First-principles data

Compound	Space group	Functional	Result
cubic intermetallic TiWMn2	#225	DFT-r2SCAN	Fermi-level DOS projected onto Ti 3d orbitals (per eV per Ti atom) 0.18; Fermi-level DOS projected onto W 5d orbitals (per eV per W atom) 0.12; Fermi-level DOS projected onto Mn 3d orbitals (per eV per Mn atom) 0.20
TiFeGa2	P4/mmm	DFT-r2SCAN	Fermi-level DOS projected onto Ti 3d orbitals (per eV per Ti atom) 0.50; Fermi-level DOS projected onto Fe 3d orbitals (per eV per Fe atom) 0.34; Fermi-level DOS projected onto Ga 4s orbitals (per eV per Ga atom) 0.008; Fermi-level DOS projected onto Ga 4p orbitals (per eV per Ga atom) 0.092
Hf4FeRh3	P4/mmm	DFT-r2SCAN	Fermi-level DOS projected onto Hf 5d orbitals (per eV per Hf atom) 0.52; Fermi-level DOS projected onto Fe 3d orbitals (per eV per Fe atom) 0.34; Fermi-level DOS projected onto Rh 4d orbitals (per eV per Rh atom) 0.53
tetragonal yttrium nickel rhodium boride YNiRh2B	#123	DFT-r2SCAN	Fermi-level DOS projected onto Y 4d orbitals (per eV per Y atom) 0.013; Fermi-level DOS projected onto Ni 3d orbitals (per eV per Ni atom) 0.049; Fermi-level DOS projected onto Rh 4d orbitals (per eV per Rh atom) 0.046; Fermi-level DOS projected onto B 2p orbitals (per eV per B atom) 0.048
tetragonal manganese aluminum boride Mn2AlB2	#127	DFT-r2SCAN	Fermi-level DOS projected onto Mn 3d orbitals (per eV per Mn atom) 0.35; Fermi-level DOS projected onto Al 3p orbitals (per eV per Al atom) 0.018; Fermi-level DOS projected onto B 2p orbitals (per eV per B atom) 0.024
Sr2Au3Zn2	Cmcm	DFT-r2SCAN	Fermi-level DOS projected onto Sr 4d orbitals (per eV per Sr atom) 0.46; Fermi-level DOS projected onto Au 5d orbitals (per eV per Au atom) 0.049; Fermi-level DOS projected onto Zn 3d orbitals (per eV per Zn atom) 0.005
tetragonal intermetallic Nb2RuAu	#139	DFT-r2SCAN	Fermi-level DOS projected onto Nb 4d orbitals (per eV per Nb atom) 0.96; Fermi-level DOS projected onto Ru 4d orbitals (per eV per Ru atom) 0.65; Fermi-level DOS projected onto Au 5d orbitals (per eV per Au atom) 0.090
NiTeSe	Cm	r2SCAN+rVV10	Fermi-level DOS projected onto Ni 3d orbitals (per eV per Ni atom) 0.40; Fermi-level DOS projected onto Te 5s orbitals (per eV per Te atom) 0.012; Fermi-level DOS projected onto Te 5p orbitals (per eV per Te atom) 0.41; Fermi-level DOS projected onto Se 4p orbitals (per eV per Se atom) 0.37